- K2NaO12Pu3 [R-3m, no. 166]: r²SCAN energy above hull (E_hull) 79 meV atom⁻¹, cohesive energy E_c 4.92 eV atom⁻¹, theoretical density 5.81 g/cm^3, SOC-corrected formation energy -2.419 eV atom⁻¹
- YAgP2 [P4/nmm]: r²SCAN avg. Im ε_inter for λ from 800 to 2500 nm 14
- Co3W [I4/mmm, no. 139]: r²SCAN net magnetic moment μ 0.00 μ_B/atom
- Ba5Ir2O10 [C2221]: r²SCAN average QTAIM charge of Ba 1.57 e, average QTAIM charge of Ir 1.91 e, average QTAIM charge of O -1.17 e
- SiTe3Y [P-31m, no. 162]: r2SCAN+rVV10 conduction-band density-of-states effective mass 0.97 mₑ, N_C (300 K) 2.4e+19 cm^-3, energy difference between the first and second conduction bands 0.89 eV, effective hole mass 0.78 mₑ, valence band DOS mass 2.7 mₑ, hole effective density of states (Nv) at 300 K 1.1e+20 cm^-3
- Sr2NiGe [R3m]: r2SCAN+rVV10 shear modulus G 10.4 GPa, Young's modulus 27.6 GPa, lateral contraction ratio ν 0.33, theoretical density 4.10 g/cm^3, incompressibility K 25.1 GPa, A^U 4.9
- MgO6RhY2 [P21/c, no. 14]: r²SCAN principal EFG component V_zz at the Rh site -17.7 ×10²¹ V/m², rhodium electric field gradient (EFG) asymmetry parameter 0.13
- Cs4La3YO8 [R-3m]: r2SCAN shifted to the HSE06 gap energy at which direct absorption first reaches 1 per micrometre 4.10 eV, calculated absorption threshold measured from the band-gap energy 0.27 eV, energy at which direct absorption first reaches 10 per micrometre 5.79 eV, direct optical absorption coefficient α at λ = 589 nm 0.00 per μm, ideal PCE at 0.5 μm absorber thickness (direct transitions only) 0.0 %
- AgNZr2 [Cmcm, no. 63]: r²SCAN average QTAIM charge of Zr 1.52 e, average QTAIM charge of Ag -1.05 e, average QTAIM charge of N -1.99 e
- NiPt2Rh [Cmmm, no. 65]: r²SCAN Ni–Rh nearest-neighbor distance 2.70 Å, shortest Pt–Pt bond length 2.70 Å
- FSe [P1, no. 1]: r2SCAN+rVV10 effective electron mass at 9° to the a direction 1.1 mₑ, effective electron mass at 9° to the b* axis 2.9 mₑ, electron effective mass m_e* at 12° from the (001) normal 8.1 mₑ
- SrNb10SiO19 [P63]: r²SCAN valence-band hole effective mass within the ab plane 8.1 mₑ, effective mass of holes in the c direction 8.1 mₑ
- Ba6O18PtTi5 [P3m1, no. 156]: r2SCAN shifted to the HSE06 gap energy at which direct absorption first reaches 1 per micrometre 3.75 eV, calculated absorption threshold measured from the band-gap energy 0.21 eV, energy at which direct absorption first reaches 10 per micrometre 4.32 eV, direct optical absorption coefficient α at λ = 589 nm 0.00 per μm, ideal PCE at 0.5 μm absorber thickness (direct transitions only) 0.4 %
- GaNa2O3Rb [Cmcm, no. 63]: r2SCAN shifted to the HSE06 gap refractive index at 589 nm for light polarized along a 1.72, b-axis refractive index at 589 nm 1.70, refractive index n_c at 589 nm 1.71
- SrLa3Pd8 [P3m1]: r²SCAN ΔH_f -0.74 eV atom⁻¹
- In4Rh2Sc5 [Pbam, no. 55]: r²SCAN number of 3d electrons per scandium atom in filled states 1.8, band center ε_3d − E_F of occupied Sc states -1.86 eV, number of 4d electrons per rhodium atom in filled states 8.4, band center ε_4d − E_F of occupied Rh states -2.63 eV, number of 5s electrons per indium atom in filled states 1.2, band center ε_5s − E_F of occupied In states -5.91 eV